Calculated properties

According to RPBE//rev-vdW-DF2, the reaction Ir(C2H4)2(acac)* → Ir(C2H4)2* + acac* on Ir(211) precovered with 6.6 CH3 per nm² (1.82 nm² cell, acac: acetylacetonate) (remark: the barrier may be far too high, as the path may not begin at the reactant's lowest pose; any barrier to entering the layer is left out; DFT didn't follow the whole path) has an E_TS − E(gas-phase reactant) of 4.01 eV. According to RPBE//rev-vdW-DF2, the reaction Ru(dmbd)(CO)3* → Ru(CH3C(CH2)C(CH2)CH2)(CO)3* + H* on Al-terminated RuAl(100) precovered with 22.3 Ru per nm² (1.61 nm² cell, dmbd: 2,3-dimethylbutadiene) (remark: an adsorbed state may be short-lived; it may split as it lands; the search may have missed a lower arrangement of the layer) has a transition-state energy relative to the adsorbed reactant of 0.35 eV.